Computed values

PdPtTe2Se2 [Pm], neutral Te vacancy (next to 1 Pd and 2 Pt), 24-atom cell by GGA-PBE → density of states N(E) averaged over approximately EF ± 0.4 eV 0.420 states/eV per atom
CrB-type CaSi (001) [Cmcm], 5.8 Å film by GGA-PBE → density of states N(E) averaged over approximately EF ± 0.2 eV 1.091 states/eV per atom